First-principles data

Formula & Space group & System & measured & Method & Remark & Result \\
\hline
C20H17ClN2O4 & P1 & pressurized to 3 GPa & - & HSE06+D3(BJ) & - & computed lowest direct bandgap 3.916 eV \\
Y4AuZn & P4/mmm & - & - & DFT (PBEsol) & - & computed E_gap 0.00 eV \\
ZrPtSi & P-62m & - & - & DFT (PBEsol) & - & bulk modulus B 197 GPa \\
Sc5Co & C2/m & -1% isotropic strain within the (001) plane & - & DFT (r2SCAN) & - & maximum first-shell bond length around cobalt 2.807 Å; lattice strain perpendicular to the (001) planes 0.849 % \\
SrPdIn3Ga & Cm & - & - & DFT (r2SCAN) & - & shortest bond length from Pd to its first coordination sphere 2.526 Å; maximum first-shell bond length around palladium 2.831 Å \\
AlNi & C2/m & +1.5% isotropic strain within the (001) plane & unstrained AlNi (CsCl structure, Pm-3m): band gap 0 eV (metallic, no gap) & DFT (r2SCAN) & - & computed E_gap 0.00 eV \\
Mg2Cd3ZnO6 & P2/m & -1.5% [010] uniaxial strain & - & DFT (r2SCAN) & doubtful & reciprocal of the direction-averaged inverse hole effective mass 0.801 m_0 \\
Ba2Au2Te2Se & C2/m & - & - & DFT (r2SCAN) & - & volume per atom 35.5 A^3/atom \\